DFT results

Task: estimate the HSE result for a neutral La-on-Ca antisite in CaLa2Zn (space group P4mm) (32-atom cell).
Answer: density of states N(E) averaged over approximately EF ± 0.4 eV 0.948 states/eV per atom

Q: What does HISS give for the (110) surface of Mg₂AuAg (space group Fm3̄m) (18.5 Å thick) (remark: doubtful: it includes the strain energy of another functional's geometry)?
A: The specific surface energy is 0.95 J/m^2.

Q: What does r2SCAN+rVV10 give for SnGe3PbC5 (space group R3m)?
A: The ρ_calc is 7.244 g cm⁻³, the mean nearest-neighbour distance is 2.029 angstrom, the lattice constant a is 2.907 angstrom, the c is 56.76 angstrom, the average C nearest-neighbor distance is 1.652 angstrom and the average Pb nearest-neighbor distance is 2.434 angstrom.

Task: estimate the r²SCAN result for Ba3SiO (space group Imma).
Answer: lattice constant a 7.561 angstrom, b-axis lattice constant 10.78 angstrom and c 7.575 angstrom

Q: What does r2SCAN+D3(BJ) give for HfZrSe₂Te₂ (space group Pm)?
A: The lattice constant a is 6.709 angstrom, the b-axis lattice constant is 3.880 angstrom, the c is 13.08 angstrom, the ρ_calc is 6.663 g cm⁻³, the mean nearest-neighbour distance is 2.739 angstrom and the interaxial angle β in the conventional cell is 90.11 degrees.

Q: What does r²SCAN give for the neutral Al vacancy in MgAu₈Al₂ (space group P1̄) (33 atoms/cell)?
A: The mean outward relaxation of the nearest neighbours around the defect is -0.088 angstrom and the maximum host-atom displacement is 0.177 angstrom.

Task: estimate the vdW-DF-C09 result for an atomically thin sheet of LiCrBr₄ (space group P2/m) (1 layer thick).
Answer: IP 5.93 eV

Task: estimate the r2SCAN+SOC result for the neutral In vacancy (site 2 of 4) in CaLa₂In₉ (space group P4/mmm) (24 atoms/cell).
Answer: density of states N(E) averaged over approximately EF ± 0.4 eV 0.528 states/eV per atom